First-principles data

## H-occupied O vacancy in amorphous In-Si oxide with In:Si = 5:1, site-averaged
DFT-HSE06 results
remark: a learned potential made the glass; not checked against measurements; leaves out levels buried in the valence band, so may be too shallow; some of its traps are shallow in r2SCAN, and may ionise in a larger cell
Ed − EC (filled KS defect level), q = -1: -0.63 eV

## H-occupied O vacancy in amorphous Sn-Zn oxide with Sn:Zn = 1:2, site-averaged
HSE06 (relaxed in HSE06) results
remark: a learned potential made the glass; not checked against measurements; leaves out levels buried in the valence band, so may be too shallow; some of its traps are shallow in r2SCAN, and may ionise in a larger cell
Ed − EC (filled KS defect level), q = -1: -1.09 eV